Computed values

According to LC-ωPBE, GaAl2BN4 in I-42m (pressure: 3 GPa) has a calculated band gap of 9.5 eV.
At the DFT-HSE06 level, Ga2AlAsTe3 in Cm shows a volume of 29 Å³/atom.